DFT results

According to r2SCAN, RbMn4O8 in C2/m has a shear modulus of 27 GPa and a Young's modulus of 70 GPa.
According to a model fitted to full electron-phonon transport (PBEsol, on bands fitted to HSE06's, with spin-orbit coupling), cubic BAs (carriers: holes) has a best power factor with holes, as a mean over directions, by a model fitted to full matrix elements of 100 μW/(cm K²).